Q: What does r2SCAN-D4//ωB97X-D3(BJ) give for the gas-phase ion-pair dissociation e⁻ + ReO3F → ReO2F⁺ + O⁻ + e⁻ (remark: not checked against measurements)?
A: The thermodynamic threshold energy at 0 K is 14.83 eV.